Task: estimate the RPBE ΔSCF on r2SCAN+rVV10 geometries result for a C atom (in C2H5; bonded to 3 H and C; one of 2 alike) of the adsorbed product of the step ZnEt* → Zn* + Et* (earlier: ZnEt2 dissociates at its bond to Et) on bare TiN(100) (coverage 0.86 per nm²) (remark: its lab check passed, but had no case like this; the product may have lower forms).
Answer: core-level C 1s binding energy (from the Fermi level, calibrated to one measured line) 284.99 eV

Task: estimate the PBEsol on r2SCAN geometries result for Sc migration by the vacancy mechanism in Mo2C (space group Pbcn) (on Mo's site, paired with a vacancy of Mo, axes a < c < b) (remark: not checked against measurements).
Answer: solute-vacancy binding energy (positive if they attract) 0.17 eV

Task: estimate the hybrid DFT (HSE06) result for P42/nmc tetragonal ZrO2 containing 3.12% silicon and 3.12% titanium on the metal sites (σ = 0, single SQS configuration, Zr30SiTiO64) (remark: not checked against measurements).
Answer: mean optical permittivity 4.70

Q: What does RPBE//rev-vdW-DF2 give for the reaction Rh(MeCp)(chd)* → Rh(cyclo[C(CH2)CHCHCHCH])(chd)* + H* on Rh(211) precovered with 7.9 O per nm² (1.78 nm² cell, chd: 1,3-cyclohexadiene) (remark: the layer rearranges into a higher form than its reference, and a lower one may exist; an adsorbate's ring lies on the surface, and has nearly left its metal; the reactant is unbound in this method, so this means little)?
A: The activation barrier from the adsorbed reactant is 0.80 eV.

Q: What does detailed balance with unit sticking on optB88-vdW//rev-vdW-DF2 give for adsorbed cyclo[C(CH2CH3)CH2CH2CH2CH] on the Al-terminated Ni2Al3(10-11) surface (remark: the same calculation in rev-vdW-DF2 missed its lab check on binding energies)?
A: The log10 of the desorption rate constant in s⁻¹ (200 °C) is 0.5, the log10 of the desorption rate constant in s⁻¹ (300 °C) is 3.5 and the log10 of the desorption rate constant in s⁻¹ (400 °C) is 5.6.

Task: estimate the r2SCAN-D4/SMD//B3LYP-D4 result for the breaking of the Zr-O bond in a cluster model of ZrO2, ZrF3-OZr(OH)3, by HF with H3O⁺ participation in the aqueous phase (3 more waters included explicitly, 1 mol dm⁻³ etchant with its components already associated, metal first takes up the new ligand) (remark: this method missed its lab check; the change with temperature is unreliable; the metal has fewer neighbors than in many solids, so may react far more easily than its film; the metal may hold too few waters; ωB97M-V's barriers on metals are below measured ones; forms with a further bridge, which can be much lower, were left out).
Answer: log10 of the Eyring rate per bond in s⁻¹ (80 °C, 1 mol/L of preassociated etchant) 7.1

Q: What does DD-PBE0 on HSE06 geometries give for substitutional Hf on the La site complexed with substitutional Hf on the La site in A-type lanthanum oxide (charge -1, spin 1/2, about C1 symmetry, nucleus: La with 7 O at 2.29 to 2.66 Å, 6.62 Å from the atom with the most spin) (remark: this charge is never the stable one; the cell is far too small for this state)?
A: The net spin on the atom (in its Voronoi cell) is 0.004 electrons.

Q: What does HSE06-D3(BJ)//r2SCAN+rVV10 give for the reaction O-H* + (O)2Zr(NMe2)2* → (O)3Zr(NMe2)* + HNMe2 (later ligand exchange; following O-H* + Zr(NMe2)4 → O-Zr(NMe2)3* + HNMe2 and then O-H* + O-Zr(NMe2)3* → (O)2Zr(NMe2)2* + HNMe2; the grafted Zr is bonded to three O of the surface) on hydroxylated HfO2(001) of the monoclinic phase, with 7.6 bridging OH groups per nm² (lateral cell size 1.06 nm²) (remark: r2SCAN+rVV10 missed its lab check on barriers; may be largely strain)?
A: The activation barrier is 0.77 eV, the reverse barrier (from the adsorbed products) is 1.17 eV and the overall barrier (largest rise from any state to a later one, desorption included) is 1.18 eV.